Calculated properties

According to rev-vdW-DF2, a substitutional Nb impurity at a lattice site 2.2 Å beneath the (111) surface of Ir (remark: this method missed its lab check on pure metals) has an E_sub (Nb replacing Ir, solid Nb and Ir as references) of -2.68 eV and an energy of segregation from the corresponding site 4.4 Å deep to this site (negative if favorable) of -0.61 eV. At the rev-vdW-DF2 level, Ga in place of one Mo atom in the top plane of the Mo(110) surface (remark: this method missed its lab check on pure metals) shows an E_form(Ga_Mo) with respect to GaH₃(g) − 3/2 H₂(g) and solid Mo of -2.81 eV and an energy of segregation from the corresponding site 4.4 Å deep to this site (negative if favorable) of -1.24 eV. According to BEEF-vdW on rescaled rev-vdW-DF2 geometries, As replacing one Rh atom at a depth of 0.8 Å in Si-terminated RhSi(011) (MnP structure) (As relaxes to an off-site position, axes chosen so that b < a < c) (remark: the same calculation in rev-vdW-DF2 missed its lab check on pure metals; metastable, as the impurity lies lower away from the site) has an E_form(As_Rh) with respect to AsH₃(g) − 3/2 H₂(g) and solid Rh of 1.18 eV. According to r2SCAN+rVV10 on rescaled rev-vdW-DF2 geometries, a substitutional F impurity at a lattice site 1.8 Å beneath the (100) surface of Rh (remark: the same calculation in rev-vdW-DF2 missed its lab check on pure metals; metastable, as the impurity lies over 1 eV lower away from the site) has an energy to replace one rhodium atom with fluorine, referred to gaseous HF less half a molecule of H₂ and to solid rhodium of 3.63 eV and an energy of segregation from the corresponding site 3.7 Å deep to this site (negative if favorable) of 0.06 eV. At the BEEF-vdW on rescaled rev-vdW-DF2 geometries level, Al-terminated Al₃Ti(110) with one Ti atom 1.3 Å below the surface replaced by B (off-site relaxation of B) (remark: the same calculation in rev-vdW-DF2 missed its lab check on pure metals; metastable, as a structure with a displaced host atom lies lower) shows an E_form(B_Ti) with respect to BH₃(g) − 3/2 H₂(g) and solid Ti of 2.42 eV and an energy of segregation from the corresponding site 4.0 Å deep to this site (negative if favorable) of 0.02 eV. According to r2SCAN+rVV10 on rescaled rev-vdW-DF2 geometries, a substitutional N impurity at a lattice site 3.7 Å beneath the (110) surface of Cu (off-site relaxation of N) (remark: the same calculation in rev-vdW-DF2 missed its lab check on pure metals) has an E_form(N_Cu) with respect to NH₃(g) − 3/2 H₂(g) and solid Cu of 3.72 eV. According to BEEF-vdW on rescaled rev-vdW-DF2 geometries, Ge in place of one Ru atom 2.3 Å below the Ru(10-11) surface (remark: the same calculation in rev-vdW-DF2 missed its lab check on pure metals) has an E_sub (Ge replacing Ru, solid Ge and Ru as references) of 0.37 eV and an energy of segregation from the corresponding site 4.4 Å deep to this site (negative if favorable) of 0.16 eV. At the rev-vdW-DF2 level, a substitutional Mo impurity at a lattice site 4.6 Å beneath the (100) surface of W (remark: this method missed its lab check on pure metals) shows an E_sub (Mo replacing W, solid Mo and W as references) of -0.05 eV. According to r2SCAN meta-GGA, substitutional Rh on the Ni site in amorphous Ni₆₀Nb₄₀ (averaged over sites) (remark: not checked against measurements; a learned potential made the glass; only 2 sites gave a value) has a substitution energy relative to bulk Rh and bulk Ni of -0.31 eV. According to rev-vdW-DF2, one oxygen atom incorporated substitutionally on the silicon sublattice of TiSi₂ (C54 phase) 2.8 Å below the Si/Ti-terminated (131) surface (unit cell with a < b < c, O leaves the site during geometry optimization) (remark: this method missed its lab check on pure metals) has a substitution energy of O for Si (O referenced to gas-phase H₂O minus H₂, Si to solid Si) of 1.32 eV and an energy of segregation from the corresponding site 4.6 Å deep to this site (negative if favorable) of -0.38 eV. According to r2SCAN+rVV10 on rescaled rev-vdW-DF2 geometries, Ga_Sc in Al₃Sc(111) (Al/Sc-terminated, site depth 0.2 Å) (remark: the same calculation in rev-vdW-DF2 missed its lab check on pure metals) has an E_form(Ga_Sc) with respect to GaH₃(g) − 3/2 H₂(g) and solid Sc of 0.35 eV and an energy of segregation from the corresponding site 4.9 Å deep to this site (negative if favorable) of -1.16 eV. At the rev-vdW-DF2 level, substitutional I at the Mo site 5.0 Å below the Si-terminated (112) surface of tetragonal MoSi₂ (remark: this method missed its lab check on pure metals; metastable, as a structure with a displaced host atom lies lower) shows an energy to replace one molybdenum atom with iodine, referred to gaseous HI less half a molecule of H₂ and to solid molybdenum of 7.28 eV.